Computed values

A neutral Ni vacancy defect (site 4 of 4) in Ni8YLa3 (Cm) (cell size N_atoms = 36) was studied in r2SCAN+rVV10, where its mean density of states in a window of roughly ±0.4 eV centred on E_F equals 0.650 states/eV per atom.

The (110) surface of MgHN (Ama2) (5.3 Å film) was studied in GGA-PBEsol, where its surface energy γ equals 1.0 J/m2.